compound & system & method & remark & core-level Ga 2p binding-energy shift (relative to its element's mean in the defect-free film) [eV] \\
\hline
underdense amorphous InGaZnO$_{4}$ of density 5.53 g/cm³ & Ga atom (with a share of the trapped electrons; neighbours O at 1.86, 1.91 and 1.91 Å; nearest metal Zn at 2.49 Å; 1.87 Å from the defect) at an O vacancy (charge 0; the missing O was bonded to 1 Ga and 2 Zn; nearest metals Zn at 1.7 Å, Ga at 1.9 Å, Zn at 2.5 Å, Zn at 3.3 Å and Ga at 3.8 Å) & r²SCAN ΔSCF & not checked against measurements; a learned potential made the glass; it may ionize in a larger cell & -1.22 \\